Within r2SCAN+rVV10 with HSE06 band edges, a F-on-O substitution in Au2O(SeO3)2 (space group Pba2, orthorhombic) (2a site at x = 0, y = 0, z = 0.69, in equilibrium with the competing phases the host would decompose into) (remark: further charges may be stable) is found to have a formation energy with Fermi level at valence band top (charge +1) of -0.94 eV, a formation energy with Fermi level at valence band top (charge 0) of 0.70 eV and a formation energy with Fermi level at valence band top (charge -1) of 3.07 eV.
An Y antisite on the Cu site in BaYCuSe3 (space group Cmcm, orthorhombic) was studied in r2SCAN+rVV10 with HSE06 band edges (remark: further charges may be stable), where its transition level above valence band (+2/+1) equals 1.63 eV, its transition level below conduction band (+2/+1) equals 0.15 eV, its transition level above valence band (+1/0) equals 1.74 eV and its transition level below conduction band (+1/0) equals 0.04 eV.
Within DFT-r2SCAN, a Ca-on-La substitution paired with a N-on-O substitution in rhombohedral perovskite LaAlO3 (remark: the host may rearrange around Ca_La–N_O(+1); the host may rearrange around N_O(+2)) is found to have a binding energy (positive if they attract) (Ca_La(-1) + N_O(+2) → Ca_La–N_O(+1)) of 0.85 eV.
Within r2SCAN+rVV10 with HSE06 band edges, a Hg-site vacancy in HgGa4As4Se (space group R3m, rhombohedral) (optimal growth conditions for forming the defect) is found to have a formation energy with Fermi level at valence band top (charge 0) of 1.74 eV, a formation energy with Fermi level at valence band top (charge -1) of 1.76 eV and a formation energy with Fermi level at valence band top (charge -2) of 1.86 eV.
Within DFT-HSE06, Si on B's site in CuBO2 (space group I-42d) (remark: further charges may be stable) is found to have a transition level above valence band (+1/-1) of 2.77 eV and a transition level below conduction band (+1/-1) of 0.13 eV.
Within r2SCAN+rVV10 with HSE06 band edges, a Zr-on-La substitution in LaSbS2Br2 (space group P21/c, monoclinic) (4e (0.38, 0.62, 0.26), under optimal growth conditions for forming this defect) is found to have a formation energy with Fermi level in mid gap of 1.50 eV.
Within DFT-r2SCAN, a dilute Mn solute in Cr3C (space group Pnma) (remark: it replaces Cr; with a chemical potential of 0.0 eV for the replaced atom) is found to have a heat of solution from its element of -0.11 eV.
Within DFT-r2SCAN, a dilute P impurity in Fe3C-type Pd3Si (remark: it replaces Si) is found to have a heat of solution at saturation of -0.01 eV and a change of volume of 0.6 Å³ per solute atom.